DFT results

diamond cubic Si, point defect Ti$_{i}$, charge 0, spin 1, about C3v symmetry, nucleus: Si with 4 Si at 2.36 Å, 5.96 Å from the atom with the most spin, mean of 3 alike by DD-PBE0 on HSE06 geometries (remark: the ground state is unsure; the isotropic part lacks core polarization) → ²⁹Si Fermi contact term 3.30 MHz, ²⁹Si dipolar hyperfine coupling T (A∥ = a$_{iso}$ + 2T) -0.10 MHz